We ran HISS+SOC on the (0001) surface of SrCa8Bi6 (space group R-3) (14.5 Å film) and found that its calculated smallest valence-to-conduction band gap at the same k-point is 1.444 eV.
When ScBi2S4Cl (space group No. 12) is calculated with HISS, the calculated smallest valence-to-conduction band gap at the same k-point is 3.270 eV.
We ran HSE03 on the (11-20) surface of InGa2BAs4 (space group R3m) (7.8 Å film) and found that its calculated smallest valence-to-conduction band gap at the same k-point is 1.472 eV.
We ran HSE03 on the (100) surface of AgZn2BO4 (space group I-42m) (7.1 Å film) and found that its calculated smallest valence-to-conduction band gap at the same k-point is 1.898 eV.
When HgTeCl (space group No. 2) is calculated with GW (G0W0 from r2SCAN), the calculated smallest valence-to-conduction band gap at the same k-point is 1.763 eV.
We ran HSE06 on a (0 1 0) slab of La4N2SSe2 (space group No. 12) (6.0-Å-thick slab) and found that its calculated smallest valence-to-conduction band gap at the same k-point is 0.629 eV.
When the (11-20) surface of RaCa2As2 (space group P-3m1) (7.3 Å film) is calculated with HISS, the calculated smallest valence-to-conduction band gap at the same k-point is 1.389 eV.
When the (11-20) surface of CdAlSbSe (space group R3m) (15.2 Å film) is calculated with mBEEF, the calculated smallest valence-to-conduction band gap at the same k-point is 1.503 eV.
When the (100) surface of KBa2BiO5 (space group Immm) (8.6 Å film) is calculated with HSE06, the calculated smallest valence-to-conduction band gap at the same k-point is 2.942 eV.
When Mg2Zn3S3Te2 (space group No. 160) is calculated with HSE06, the calculated smallest valence-to-conduction band gap at the same k-point is 1.559 eV.
When a (1 0 0) slab of Cs2PbBrI3 (space group No. 71) (8.8-Å-thick slab) is calculated with r2SCAN, the calculated smallest valence-to-conduction band gap at the same k-point is 2.202 eV.
When CsTeSe3 (space group P21/c) is calculated with HSE06, the calculated smallest valence-to-conduction band gap at the same k-point is 1.815 eV.
When a (11-20)-oriented film of K2CuCoH6 (thickness ≈ 11 Å, indices referred to the ordered cell, F substituted for the outermost H) is calculated with HSE06, the calculated smallest valence-to-conduction band gap at the same k-point is 2.328 eV.
We ran r2SCAN+D3(BJ) on a (1 0 0) slab of Hg3Zn2Te5 (space group No. 5) (5.0-Å-thick slab) and found that its calculated smallest valence-to-conduction band gap at the same k-point is 2.030 eV.
When a (11-20) slab of RbLiSnCl6 (space group No. 149) (13.0-Å-thick slab) is calculated with HSE06, the calculated smallest valence-to-conduction band gap at the same k-point is 2.908 eV.
When In3Al2N2P3 (space group Imm2) is calculated with TASK, the calculated smallest valence-to-conduction band gap at the same k-point is 1.183 eV.